Simulation summary

aluminum at the coincidence-lattice interface of iridium (111) with the nitrogen-terminated (0001) face of WC-type TaN (substituting on the most open Ir site, one solute atom per 1.02 nm², matched at 16:13 surface cells, rotated by 13.9°, TaN strained by 2.7% and 2.7%) was studied in DFT-r2SCAN (remark: not checked against measurements; an idealized interface, with no sites tried inside the TaN), where its segregation energy relative to a substitutional site in bulk Ir (negative = favorable segregation) equals -0.60 eV.

Mo at the coincidence interface of Ir(111) with N-terminated TiN(111) (one solute atom per 1.02 nm², matched at 16:13 surface cells, rotated by 13.9°, TiN strained by 0.8% and 0.8%) was studied in DFT-r2SCAN (remark: not checked against measurements; an idealized interface, with no sites tried inside the TiN), where its energy change on moving the solute from a substitutional site in bulk Ir to the most stable segregation site equals -0.64 eV.

Mo segregated at the Σ9 (221)[1-10] symmetric tilt grain boundary in fcc Ir (solute at the most compressed Ir site of the GB, 1 atom per 0.89 nm²) was studied in DFT-r2SCAN (remark: this method missed its lab check), where its segregation energy relative to a substitutional site in bulk Ir (negative = favorable segregation) equals 0.10 eV.